DFT results

## Cu₂GeTe₂Se in Imm2
r²SCAN+rVV10 results
E_f: -0.1 eV atom⁻¹

## Al₃Cu in P4₂/n
DFT-r2SCAN results
E_f: -0.1 eV atom⁻¹

## Ir₂HfSi₂ in P4/nmm
DFT-r2SCAN results
E_f: -0.9 eV atom⁻¹

## URh6In in P4/mmm
DFT-r2SCAN results
E_f: -0.5 eV atom⁻¹

## KCs₂F₄ in I4/mmm
DFT-r2SCAN results
E_f: -2.4 eV atom⁻¹

## ZnO₂Cl₂ in P-1
r²SCAN+rVV10 results
E_f: -0.9 eV atom⁻¹

## La4PdPt in P4/mcc
DFT-r2SCAN results
E_f: -0.7 eV atom⁻¹

## Sc3Si5 in P-62m
DFT-r2SCAN results
E_f: -0.6 eV atom⁻¹
measured: Sc3Si5 (AlB2 type, P6/mmm): formation enthalpy -569 kJ/mol, or -0.737 eV/atom (298 K)

## KAcSe₂O₆ in R-3
DFT-r2SCAN results
E_f: -1.9 eV atom⁻¹

## VLiSeS in P6₃mc
DFT-r2SCAN results
E_f: -1.2 eV atom⁻¹

## AlPt₂Sr₂ in Immm
DFT-r2SCAN results
E_f: -0.9 eV atom⁻¹

## Sn₂Ta in Fddd
DFT-r2SCAN results
E_f: 0.0 eV atom⁻¹

## Zn₂IrLa in R3m
DFT-r2SCAN results
E_f: -0.5 eV atom⁻¹

## BiIrLa₃O in P2₁/m
r²SCAN+rVV10 results
E_f: -1.7 eV atom⁻¹

## Sn₂NpCsBr₈ in P-1
r²SCAN+rVV10 results
E_f: -1.3 eV atom⁻¹

## Ni₃Y₂Ge in R-3m
DFT-r2SCAN results
E_f: -0.5 eV atom⁻¹